Computed values

gaseous RuO2(OH), name: hydroxodioxoruthenium by B2GP-PLYP-D3(BJ)//ωB97X-D3(BJ) (remark: not checked against measurements) -> adiabatic ionisation energy 9.62 eV, EA (vertical) 2.18 eV, adiabatic electron affinity 2.66 eV
gaseous NbF5(OH2), name: aquapentafluoroniobium by ωB97M-V//ωB97X-D3(BJ) (remark: not checked against measurements) -> first adiabatic ionization energy (cation relaxes to a rearranged structure) 11.71 eV, EA (vertical) 0.70 eV, adiabatic electron affinity 1.67 eV, vertical detachment energy of the anion 2.64 eV
gaseous TaCl4(dmp), name: tetrachloro(3-dimethylaminopropyl)tantalum by B2GP-PLYP-D3(BJ)//ωB97X-D3(BJ) (remark: not checked against measurements; the ion is at best metastable) -> adiabatic ionisation energy 8.14 eV
gaseous SiFCl, name: chlorofluorosilylene by r2SCAN-D4//ωB97X-D3(BJ) -> adiabatic ionisation energy 9.81 eV
gaseous iPr, name: isopropyl radical by r2SCAN-D4//ωB97X-D3(BJ) -> adiabatic ionisation energy 7.42 eV
gaseous AsI3, name: arsenic triiodide by B2GP-PLYP-D3(BJ)//ωB97X-D3(BJ) (remark: not checked against measurements) -> adiabatic ionisation energy 8.85 eV, adiabatic electron affinity 2.19 eV
gaseous Co(MeCp)(CO)2, name: dicarbonyl(methylcyclopentadienyl)cobalt by B2GP-PLYP-D3(BJ)//ωB97X-D3(BJ) (remark: this method's mean absolute error is over its lab check's limit; the double hybrid and the other functionals disagree; spin-contaminated) -> adiabatic ionisation energy 8.00 eV
gaseous ReOF2, name: difluorooxorhenium by PBE0-D3(BJ)//ωB97X-D3(BJ) (remark: not checked against measurements; a ground state's spin is unsure) -> adiabatic ionisation energy 9.51 eV, adiabatic electron affinity 1.62 eV, vertical detachment energy of the anion 2.56 eV
gaseous C2H3, name: vinyl radical by ωB97M-V//ωB97X-D3(BJ) -> adiabatic ionisation energy 8.45 eV, adiabatic electron affinity 0.70 eV
gaseous C10H15 (SMILES [CH2]C1=C(C)C(C)C(C)=C1C) by ωB97M-V//ωB97X-D3(BJ) (remark: not checked against measurements) -> adiabatic ionisation energy 6.65 eV
gaseous Ga(CH2SiMe3)Cl2, name: dichloro(trimethylsilylmethyl)gallium by ωB97M-V//ωB97X-D3(BJ) (remark: not checked against measurements) -> adiabatic ionisation energy 9.44 eV, adiabatic electron affinity 1.24 eV, vertical detachment energy of the anion 2.40 eV
gaseous CuCl, name: copper monochloride by CCSD(T)//ωB97X-D3(BJ) (remark: not checked against measurements) -> adiabatic ionisation energy 10.14 eV, EA (vertical) 1.31 eV, adiabatic electron affinity 1.33 eV, vertical detachment energy of the anion 1.47 eV
gaseous [GaF3]2, name: gallium trifluoride dimer by B2GP-PLYP-D3(BJ)//ωB97X-D3(BJ) (remark: not checked against measurements) -> adiabatic ionisation energy 13.42 eV, EA (vertical) 0.95 eV, adiabatic electron affinity (anion optimises to a rearranged structure) 2.31 eV, VDE of the anion after isomerisation 5.17 eV
gaseous ZrMeCl, name: chloro(methyl)zirconium by CCSD(T)//ωB97X-D3(BJ) (remark: not checked against measurements; a ground state's spin is unsure) -> adiabatic ionisation energy 6.66 eV, EA (vertical) 1.07 eV, adiabatic electron affinity 1.22 eV
gaseous SeH(NEtMe), name: (ethylmethylamido)hydridoselenium by CCSD(T)//ωB97X-D3(BJ) (remark: not checked against measurements; the ion is at best metastable) -> adiabatic ionisation energy 7.66 eV
gaseous Os(OH)4, name: tetrahydroxoosmium by ωB97M-V//ωB97X-D3(BJ) (remark: not checked against measurements; a ground state's spin is unsure) -> adiabatic ionisation energy 8.26 eV, EA (vertical) 1.97 eV, adiabatic electron affinity 2.50 eV
gaseous NbO, name: niobium monoxide by r2SCAN-D4//ωB97X-D3(BJ) -> adiabatic ionisation energy 7.47 eV
gaseous AuCl3, name: gold trichloride by r2SCAN-D4//ωB97X-D3(BJ) (remark: not checked against measurements) -> first adiabatic ionization energy (cation relaxes to a rearranged structure) 10.13 eV, EA (vertical) 3.98 eV, adiabatic electron affinity 4.36 eV, vertical detachment energy of the anion 4.58 eV
gaseous MgFCl, name: chlorofluoromagnesium by CCSD(T)//ωB97X-D3(BJ) (remark: not checked against measurements) -> adiabatic ionisation energy 11.47 eV, EA (vertical) 0.40 eV, adiabatic electron affinity 0.88 eV, vertical detachment energy of the anion 1.60 eV
gaseous WCl5(NHMe), name: pentachloro(methylamido)tungsten by ωB97M-V//ωB97X-D3(BJ) (remark: not checked against measurements; the ion is at best metastable) -> adiabatic ionisation energy 8.96 eV
gaseous P4, name: tetraphosphorus by r2SCAN-D4//ωB97X-D3(BJ) (remark: not checked against measurements) -> adiabatic ionisation energy 9.06 eV, adiabatic electron affinity 0.23 eV, vertical detachment energy of the anion 1.40 eV
gaseous CF2ClCFCl by ωB97M-V//ωB97X-D3(BJ) (remark: not checked against measurements) -> adiabatic ionisation energy 8.62 eV
gaseous NbH2, name: niobium dihydride by ωB97M-V//ωB97X-D3(BJ) (remark: not checked against measurements) -> first adiabatic ionization energy (cation relaxes to a rearranged structure) 7.02 eV, EA (vertical) 0.83 eV, adiabatic electron affinity 0.94 eV, vertical detachment energy of the anion 0.99 eV
gaseous AsCl3, name: arsenic trichloride by ωB97M-V//ωB97X-D3(BJ) (remark: not checked against measurements) -> adiabatic ionisation energy 10.36 eV, adiabatic electron affinity 1.77 eV, vertical detachment energy of the anion 3.92 eV